First-principles data

DFT-HSE06 predicts that an O vacancy with added H near the interface of orthorhombic Hf0.5Zr0.5O2(100) on amorphous SiO2 (5.9 Å into the orthorhombic Hf0.5Zr0.5O2 from interface 1) (remark: one site in one model; the passivant doesn't stay bonded at the defect; its depth differs with its charge; this method missed its lab check) has an isotropic Zr-91 hyperfine coupling of the atom with the most spin (charge state +2) of -124.7 MHz.
DFT-HSE06 gives interstitial H near the interface of orthorhombic Hf0.5Zr0.5O2(100) on amorphous Al2O3 (6.5 Å into the orthorhombic Hf0.5Zr0.5O2 from interface 1, bonded to 1 O at charge +1, bonded to 1 Hf + 1 Zr at charge -1) (remark: one site in one model; the H stays a proton, with its electrons on the stack's own atoms; this method missed its lab check) an isotropic Zr-91 hyperfine coupling of the atom with the most spin (charge state 0) of 63.5 MHz.